First-principles data

Within PBEsol, Fe2Pd5Pt (I4/mmm, tetragonal) is found to have a mixing energy relative to FePd3 and FePt3 in the Pm-3m structure of -7.498 meV/atom and a frequency of the highest optical mode at Γ in the computed cell of 260.9 cm-1.